First-principles data

crystal, space group, functional, result, experiment
tetragonal cesium rhodium telluride CsRh48Te8, "P-42m, tetragonal", r²SCAN+rVV10, elongation of the equilibrium shape 1; flatness of the equilibrium shape 7.03; share of the equilibrium shape on its main form of face 79 %; mean surface energy of the equilibrium shape 0.62 J/m²; formation energy of a 5 nm particle 0.066 eV per atom; sphericity of the equilibrium shape 0.53, -
Ir2AgP2Cl, P4/nmm, r2SCAN, elongation of the equilibrium shape 1; share of the equilibrium shape on its main form of face 88 %; share of the equilibrium shape on {001} 88 %, -
KSc17Se25, P1, r2SCAN, elongation of the equilibrium shape 1.08; flatness of the equilibrium shape 1.05; share of the equilibrium shape on its main form of face 21 %; mean surface energy of the equilibrium shape 0.48 J/m²; formation energy of a 5 nm particle -1.810 eV per atom; sphericity of the equilibrium shape 0.88, -
β-tantalum metal, "P4_2/mnm, tetragonal", r2SCAN, elongation of the equilibrium shape 1; flatness of the equilibrium shape 1.02; share of the equilibrium shape on its main form of face 27 %; mean surface energy of the equilibrium shape 2.80 J/m²; formation energy of a 5 nm particle 0.387 eV per atom; sphericity of the equilibrium shape 0.97, "Ta (Im-3m): mean surface energy = 2.5 J/m² (solid-vapor, at the melting point)"
hexagonal Sc2TaC2Br, "P6_3/mmc, hexagonal", r2SCAN, elongation of the equilibrium shape 1; formation energy of a 5 nm particle -0.931 eV per atom, -
tetragonal NaTa4Ni20Cu4Te4, "I4/mmm, tetragonal", r²SCAN+rVV10, elongation of the equilibrium shape 1; flatness of the equilibrium shape 6.08; share of the equilibrium shape on its main form of face 75 %; mean surface energy of the equilibrium shape 0.69 J/m²; formation energy of a 5 nm particle -0.114 eV per atom; sphericity of the equilibrium shape 0.57, -
orthorhombic RbTa8B2Te8, "Pmn2_1, orthorhombic", r2SCAN, elongation of the equilibrium shape 7.52; flatness of the equilibrium shape 1.51; share of the equilibrium shape on its main form of face 76 %; formation energy of a 5 nm particle -0.569 eV per atom, -
monoclinic cesium zirconium bismuth nitride Cs2Zr27Bi18N18, "C2/m, monoclinic", r2SCAN, elongation of the equilibrium shape 1.12; flatness of the equilibrium shape 4; share of the equilibrium shape on its main form of face 67 %; mean surface energy of the equilibrium shape 0.26 J/m²; formation energy of a 5 nm particle -1.122 eV per atom; sphericity of the equilibrium shape 0.63, -
Zr5TlB8Bi, P-6m2, r²SCAN+rVV10, elongation of the equilibrium shape 1; flatness of the equilibrium shape 7.49; share of the equilibrium shape on its main form of face 78 %; mean surface energy of the equilibrium shape 0.80 J/m², -
monoclinic CsTlZnB2O5, "P2_1/c, monoclinic", r2SCAN, elongation of the equilibrium shape 3.29; flatness of the equilibrium shape 1.09; share of the equilibrium shape on its main form of face 68 %; mean surface energy of the equilibrium shape 0.20 J/m²; formation energy of a 5 nm particle -2.024 eV per atom; sphericity of the equilibrium shape 0.75, -
orthorhombic cesium mercury tin sulfide Cs2HgSnS4, "Pbca, orthorhombic", r²SCAN+rVV10, elongation of the equilibrium shape 1.01; flatness of the equilibrium shape 1.08; share of the equilibrium shape on its main form of face 33 %; mean surface energy of the equilibrium shape 0.21 J/m²; formation energy of a 5 nm particle -0.816 eV per atom, -
BaNi3Co2O10, Cmcm, r²SCAN+U+rVV10, elongation of the equilibrium shape 1.03, -
Ta9S5, P4/nmm, r2SCAN, elongation of the equilibrium shape 1; flatness of the equilibrium shape 13.65; share of the equilibrium shape on its main form of face 87 %; mean surface energy of the equilibrium shape 0.29 J/m²; sphericity of the equilibrium shape 0.37, -
hexagonal HfTiNbSnB5, "P-6m2, hexagonal", r2SCAN, elongation of the equilibrium shape 1; flatness of the equilibrium shape 4.19; share of the equilibrium shape on its main form of face 65 %; mean surface energy of the equilibrium shape 1.18 J/m²; formation energy of a 5 nm particle -0.668 eV per atom; sphericity of the equilibrium shape 0.67, -
cubic Sc3SbTe3, "I4_132, cubic", r²SCAN+rVV10, elongation of the equilibrium shape 1; flatness of the equilibrium shape 1; mean surface energy of the equilibrium shape 0.61 J/m²; formation energy of a 5 nm particle -1.203 eV per atom; sphericity of the equilibrium shape 0.92, -
monoclinic tricopper antimonide (Cu3Sb), "P2_1/c, monoclinic", r2SCAN, elongation of the equilibrium shape 1.06; flatness of the equilibrium shape 9.58; share of the equilibrium shape on its main form of face 84 %; mean surface energy of the equilibrium shape 0.21 J/m²; sphericity of the equilibrium shape 0.44, -